Simulation summary

Crystal & Space group & Theory & Formation energy [eV per atom] \\
\hline
Pt₂CuAl & #139 & LDA & -0.71 \\
CaZrIr₂ & #123 & PBEsol & -0.60 \\
Ti₄Mo₃Cu & #47 & r2SCAN & -0.08 \\
MgHfIrRh & #216 & SevenNet-l3i5 (machine-learned potential) & -0.88 \\